DFT results

Calculations on BaB₄ (space group I4/mmm, no. 139) with r²SCAN+rVV10 yield a shear elastic modulus of 66 GPa and a modulus of elasticity of 155 GPa.
Calculations on Al₂SeS (space group R3m, no. 160) with HSE06 hybrid DFT yield a calculated direct band gap of 3.37 eV, a calculated E_gap with SO coupling of 2.51 eV, a volumetric mass density of 2.60 g/cm3 and an energy relative to competing phases of 13 meV/atom.
Calculations on the TeSeO₄(100) surface (space group Pmc2₁, no. 26) with r2SCAN meta-GGA (remark: perhaps lowered by a distortion) yield a surface energy of 1.30 J m-2.
Calculations on the LuScAs₂(001) surface (space group I4₁/amd, no. 141) with r2SCAN meta-GGA yield a WF of 4.24 eV.